| formula | system | method | remark | result |
|---|---|---|---|---|
| an O vacancy with 2 N in place of 2 O beside it near the interface of Al2SiO5 on GaN(0001) | 0.8 Å into the amorphous Al2SiO5 from interface 1, the Ga face, (0001), of GaN against Al2SiO5 | HSE06 | one site in one model; includes a wider rearrangement of the stack; its depth differs with its charge; this method missed its lab check | 0/-1 trap level above the GaN valence band edge 2.76 eV; -1/-2 trap level above the GaN valence band edge 2.81 eV |
| Ga vacancy near the interface between SiO2 and GaN(1-100) | 0.6 Å from interface 2 on the GaN side, at a site with 3 N and 1 O nearest neighbours | TASK | one site in one model; includes a wider rearrangement of the stack; not converged with the cell's size; the same calculation in HSE06 missed its lab check | 0/-3 trap level above the GaN valence band edge 2.23 eV |
| N vacancy with added OH near the interface of Si3N4 on the polar faces of GaN | Si3N4/GaN interface #1 (Ga-polar, (0001)), 1.2 Å on the amorphous Si3N4 side | HSE06 | one site in one model; the passivant doesn't stay bonded at the defect; this method missed its lab check | +2/0 trap level above the GaN valence band edge 2.35 eV |